Q: What does HSE06 hybrid DFT give for cadmium replacing mercury in orthorhombic Cs1 Hg1 Na1 S2 (space group Cmme) (1 in 6)?
A: The theoretical widest gap near the Fermi level is 3.418 eV and the theoretical gap between filled and empty levels is 3.418 eV.

Task: estimate the HSE06 hybrid DFT result for gallium replacing aluminum (site 1 of 2) in monoclinic Al4 Ta1 Ti3 (space group C2/m) (1 in 16).
Answer: substitution energy -0.10 eV

Task: estimate the r2SCAN meta-GGA result for the (10$\bar{1}$0) hexagonal Au1 Ge2 In3 Sr3 surface (space group P$\bar{6}$2m) (6.5 Å film).
Answer: surface energy 0.86 J/m2

Task: estimate the HSE06 hybrid DFT result for orthorhombic Ag1 Nb1 Rb2 S4 (space group Fddd) (remark: doubtful: it includes the strain energy of another functional's geometry).
Answer: energy of formation -1.14 eV/atom

Q: What does DFT-LDA give for the (110) surface of YScAgCu (space group F-43m) (9.7 Å film)?
A: The work function is 2.86 eV.

Q: What does r2SCAN meta-GGA give for ZrPd6Bi (space group P4/mmm)?
A: The density of states within about 0.4 eV of the Fermi level is 0.411 states/eV per atom.

Q: What does mBEEF give for Bi substituting for Ge (5-fold site) in Y2TaPt4Ge3 (space group C222) (1 in 9)?
A: The density of states within about 0.4 eV of the Fermi level is 0.502 states/eV per atom.

Q: What does r2SCAN meta-GGA give for the (110) monoclinic Se4 Sn3 surface (space group C2/m) (7.6 Å film)?
A: The mean distance to the nearest neighbour is 2.683 Å, the distance between the film's outermost nuclei is 6.312 Å and the shortest distance between two atoms is 2.617 Å.